First-principles data

At the r2SCAN+rVV10 level, one N2 molecule in Ga2O3 glass (at one cell's bottleneck, in a ring of 6 Ga and 6 O atoms, centred 1.16 Å from the nearest atom of the undisturbed glass, closest contact N to O 2.31 Å) (remark: not checked against measurements; a learned potential made the glass; bonds of the glass change; for the intact gas, which may also react with the glass; a lower path may be missing) shows a permeation barrier (highest point on the lowest-barrier path through the glass, relative to the free gas) of 4.84 eV, a migration energy E_m (deepest site to the peak of the lowest-barrier path across the glass) of 3.90 eV and a ZPE-corrected minus uncorrected permeation barrier of 0.06 eV.
According to r2SCAN on r2SCAN+rVV10 geometries, one Kr atom in Ta2O5 glass (at one cell's bottleneck, in a ring of 6 Ta and 6 O atoms, centred 1.67 Å from the nearest atom of the undisturbed glass, closest contact Kr to O 2.55 Å) (remark: not checked against measurements; a learned potential made the glass; bonds of the glass change; the energy may include a settling of the glass) has a permeation barrier (highest point on the lowest-barrier path through the glass, relative to the free gas) of 3.80 eV and a migration energy E_m (deepest site to the peak of the lowest-barrier path across the glass) of 2.90 eV.
According to PBE0-D3(BJ) on r2SCAN+rVV10 geometries, one H2O molecule in Y2Si2O7 glass (remark: not checked against measurements; a learned potential made the glass; for the intact gas, which may also react with the glass; in some cells the gas reacts beyond the saddle, or a lower path may be missing, or what the saddle joins is unconfirmed, or the barrier is only a lower bound for its path, or one of the path's saddles is unconfirmed, so the barrier may be too low, or the top is approximate, as no saddle converged) has a median of E_TS − E_gas for permeation over 5 cells (TS: highest point of the easiest path through the glass, gas: free-gas reference state) of 1.14 eV and a median migration energy E_m of 5 model cells (deepest site to the peak of the lowest-barrier path across the glass) of 2.36 eV.
At the PBE0-D3(BJ) on r2SCAN+rVV10 geometries level, one He atom in As2Se3 glass (at the bottleneck in one periodic cell, closest contact 2.68 Å between He of the gas and As of the glass, opening centred 2.32 Å from the nearest atom of the undisturbed structure) (remark: not checked against measurements; a learned potential made the glass) shows a permeation barrier (highest point on the lowest-barrier path through the glass, relative to the free gas) of 0.33 eV and a migration energy E_m (deepest site to the peak of the lowest-barrier path across the glass) of 0.35 eV.
At the rev-vdW-DF2 on r2SCAN+rVV10 geometries level, one H2 molecule in In2O3 glass (at one cell's bottleneck, in a ring of 3 In and 3 O atoms, centred 1.84 Å from the nearest atom of the undisturbed glass, closest contact H to O 1.87 Å) (remark: not checked against measurements; a learned potential made the glass; for the intact gas, which may also react with the glass; a lower path may be missing) shows a permeation barrier (highest point on the lowest-barrier path through the glass, relative to the free gas) of 2.11 eV and a migration energy E_m (deepest site to the peak of the lowest-barrier path across the glass) of 1.64 eV.
At the rev-vdW-DF2 on r2SCAN+rVV10 geometries level, one N2 molecule in GeO2 glass (at one cell's bottleneck, in a ring of 8 Ge and 8 O atoms, centred 2.1 Å from the nearest atom of the undisturbed glass, closest contact N to O 2.56 Å) (remark: not checked against measurements; a learned potential made the glass; the top is approximate, as no saddle converged) shows a permeation barrier (highest point on the lowest-barrier path through the glass, relative to the free gas) of 0.78 eV and a migration energy E_m (deepest site to the peak of the lowest-barrier path across the glass) of 1.05 eV.
According to rev-vdW-DF2 on r2SCAN+rVV10 geometries, one NO molecule in amorphous SiBCN with 8 at.% H (Si28B24N54C8H10 model) (at one cell's bottleneck, in a ring of 8 Si, 3 B and 11 N atoms, centred 1.95 Å from the nearest atom of the undisturbed glass, closest contact O to H 2.00 Å) (remark: not checked against measurements; the glass is a bond-switching model; the search can miss sites where the gas takes an electron or reacts; for the intact gas, which may also react with the glass) has a permeation barrier (highest point on the lowest-barrier path through the glass, relative to the free gas) of 0.80 eV.
At the rev-vdW-DF2 on r2SCAN+rVV10 geometries level, one Ne atom in amorphous ZrSiO4 (at one cell's bottleneck, in a ring of 5 Zr and 5 O atoms, centred 1.6 Å from the nearest atom of the undisturbed glass, closest contact Ne to O 2.31 Å) (remark: not checked against measurements; a learned potential made the glass; bonds of the glass change) shows a permeation barrier (highest point on the lowest-barrier path through the glass, relative to the free gas) of 0.90 eV and a migration energy E_m (deepest site to the peak of the lowest-barrier path across the glass) of 0.98 eV.
According to r2SCAN+rVV10, one Ar atom in Y2O3 glass (remark: not checked against measurements; a learned potential made the glass; in some cells a lower path may be missing, or the gas only turns or shifts at the saddle, or the barrier is only a lower bound for its path, or one of the path's saddles is unconfirmed, so the barrier may be too low, or what the saddle joins is unconfirmed, or the top is approximate, as no saddle converged) has a median of E_TS − E_gas for permeation over 5 cells (TS: highest point of the easiest path through the glass, gas: free-gas reference state) of 3.88 eV, a ZPE-corrected permeation barrier (highest point on the lowest-barrier path through the glass, relative to the free gas, median of 5 cells) of 3.91 eV, a median migration energy E_m of 5 model cells (deepest site to the peak of the lowest-barrier path across the glass) of 2.80 eV and a median ZPE-corrected diffusion barrier over 5 cells, from the most stable site to the highest point of the easiest path through the amorphous network of 2.80 eV.
At the r2SCAN+rVV10 level, one triplet O2 molecule in amorphous Nb2O5 (remark: not checked against measurements; a learned potential made the glass; the search can miss sites where the gas takes an electron or reacts; in some cells what the saddle joins is unconfirmed, or the top is approximate, as no saddle converged, or a lower path may be missing) shows a median of E_TS − E_gas for permeation over 5 cells (TS: highest point of the easiest path through the glass, gas: free-gas reference state) of 1.43 eV and a ZPE-corrected permeation barrier (highest point on the lowest-barrier path through the glass, relative to the free gas, median of 5 cells) of 1.50 eV.
At the r2SCAN on r2SCAN+rVV10 geometries level, one Kr atom in GeSe2 glass (at the bottleneck in one periodic cell, closest contact 3.25 Å between Kr of the gas and Se of the glass, opening centred 2 Å from the nearest atom of the undisturbed structure) (remark: not checked against measurements; a learned potential made the glass; one of the path's saddles is unconfirmed, so the barrier may be too low) shows a permeation barrier (highest point on the lowest-barrier path through the glass, relative to the free gas) of 1.19 eV and a migration energy E_m (deepest site to the peak of the lowest-barrier path across the glass) of 1.09 eV.
At the r2SCAN on r2SCAN+rVV10 geometries level, one triplet O2 molecule in amorphous CaMgSi2O6 (at one cell's bottleneck, in a ring of 1 Ca, 5 Si and 6 O atoms, centred 1.24 Å from the nearest atom of the undisturbed glass, closest contact O to Ca 2.34 Å) (remark: not checked against measurements; a learned potential made the glass; bonds of the glass change; the search can miss sites where the gas takes an electron or reacts; a lower path may be missing) shows a permeation barrier (highest point on the lowest-barrier path through the glass, relative to the free gas) of 2.61 eV and a migration energy E_m (deepest site to the peak of the lowest-barrier path across the glass) of 2.05 eV.
According to r2SCAN+rVV10, one Ar atom in La2Si2O7 glass (remark: not checked against measurements; a learned potential made the glass; in some cells one of the path's saddles is unconfirmed, so the barrier may be too low, or what the saddle joins is unconfirmed, or the top is approximate, as no saddle converged) has a median of E_TS − E_gas for permeation over 5 cells (TS: highest point of the easiest path through the glass, gas: free-gas reference state) of 2.73 eV, a ZPE-corrected permeation barrier (highest point on the lowest-barrier path through the glass, relative to the free gas, median of 5 cells) of 2.75 eV, a median migration energy E_m of 5 model cells (deepest site to the peak of the lowest-barrier path across the glass) of 2.45 eV and a median ZPE-corrected diffusion barrier over 5 cells, from the most stable site to the highest point of the easiest path through the amorphous network of 2.46 eV.
At the PBE0-D3(BJ) on r2SCAN+rVV10 geometries level, one Ne atom in Al3O3N glass (at the bottleneck in one periodic cell, closest contact 2.04 Å between Ne of the gas and Al of the glass, opening centred 1.84 Å from the nearest atom of the undisturbed structure) (remark: not checked against measurements; a learned potential made the glass; bonds of the glass change; what the saddle joins is unconfirmed; the barrier is only a lower bound for its path) shows a permeation barrier (highest point on the lowest-barrier path through the glass, relative to the free gas) of 3.03 eV and a migration energy E_m (deepest site to the peak of the lowest-barrier path across the glass) of 2.26 eV.
According to r2SCAN+rVV10, one Ne atom in Zr2Al2O7 glass (at one cell's bottleneck, in a ring of 4 Al, 1 Zr and 5 O atoms, centred 0.91 Å from the nearest atom of the undisturbed glass, closest contact Ne to O 2.24 Å) (remark: not checked against measurements; a learned potential made the glass; bonds of the glass change) has a permeation barrier (highest point on the lowest-barrier path through the glass, relative to the free gas) of 3.19 eV, a migration energy E_m (deepest site to the peak of the lowest-barrier path across the glass) of 3.07 eV and a ZPE-corrected minus uncorrected permeation barrier of 0.05 eV.
At the r2SCAN+rVV10 level, one Ar atom in MgAl2O4 glass (at one cell's bottleneck, in a ring of 4 Al, 1 Mg and 5 O atoms, centred 1.29 Å from the nearest atom of the undisturbed glass, closest contact Ar to Al 2.23 Å) (remark: not checked against measurements; a learned potential made the glass; bonds of the glass change; a lower path may be missing) shows a permeation barrier (highest point on the lowest-barrier path through the glass, relative to the free gas) of 5.38 eV, a migration energy E_m (deepest site to the peak of the lowest-barrier path across the glass) of 3.59 eV and a ZPE-corrected minus uncorrected permeation barrier of 0.04 eV.